Ga₂O₃ (No. 167), corundum phase, relaxed shear deformation on the (0001) plane in the [21̄1̄0] direction
functional: HSE06 on r2SCAN geometries
remark: the same calculation in r2SCAN missed its lab check
ideal shear strength τ_max (estimated at the strain where the r2SCAN stress peaks): 9.11 GPa

Ni (Fm-3m), in shear on (110) along [001], other stresses relaxed
functional: RPBE
remark: the same calculation in PBEsol missed its lab check; in PBEsol an instability sets in before the peak
ideal shear strength (first maximum of the true stress): 24.8 GPa

GaSb (No. 216), under (110)[001] shear, all other stress components relaxed
functional: r²SCAN
remark: this method missed its lab check
ideal shear strength (first maximum of the true stress): 9.38 GPa
τ_ideal/G: 0.217

ScN (No. 225), under (110)[11̄0] shear, all other stress components relaxed
functional: HSE06 on r2SCAN geometries
remark: the same calculation in r2SCAN missed its lab check; in r2SCAN an instability sets in before the peak
ideal shear strength τ_max (estimated at the strain where the r2SCAN stress peaks): 22.5 GPa

TiAl (No. 123), L1₀ lattice, sheared in the [11̄0] direction on the (111) plane, remaining stresses relaxed
functional: RPBE
remark: the same calculation in r2SCAN missed its lab check
ideal shear strength (first maximum of the true stress): 7.10 GPa

PtAl2 (Fm-3m), fluorite-type structure, in shear on (111) along [1-10], other stresses relaxed
functional: GGA-PBEsol
remark: the same calculation in r2SCAN missed its lab check; in r2SCAN an instability sets in before the peak
ideal shear strength (first maximum of the true stress): 2.96 GPa

AlSb (No. 216), under (111)[11̄0] shear, all other stress components relaxed
functional: RPBE
remark: the same calculation in r2SCAN missed its lab check
ideal shear strength (first maximum of the true stress): 4.44 GPa

ZnO (P63mc), wurtzite structure, under a constant hydrostatic tension of 2 GPa, in shear on (0001) along [1-100], other stresses relaxed, stress and strain counted from the hydrostatic state
functional: GGA-PBEsol
remark: not checked against measurements
ideal shear strength (first maximum of the true stress): 8.44 GPa
γ_eng at τ_peak: 33.3 %